Computed values

Compound	Space group	Method	Remark	Result
Fe2PtPdNi4	Pmm2	optB88-vdW+SOC	-	net moment 1.14 μB/atom
ordered Sn₀.₂Ge₀.₈Se	C2/m, No. 12	r²SCAN	-	energy of formation -0.19 eV/atom
Sr₃As₂	R3̄c, No. 167	HISS	doubtful: it includes the strain energy of another functional's geometry	energy relative to the P-3m1 structure 1.65 meV/atom
Cu₄Ba₃Sb₄	C2/m, No. 12	GGA-PBEsol	-	energy of formation -0.59 eV/atom